Computed values

[r²SCAN] Mg2GaSbN4 (#31) (remark: doubtful): hole eff. mass (directional harmonic avg.) = 0.739 mₑ
[GGA-PBEsol] NaGaBr3 (C2/m) (remark: doubtful): hole eff. mass (directional harmonic avg.) = 1.534 mₑ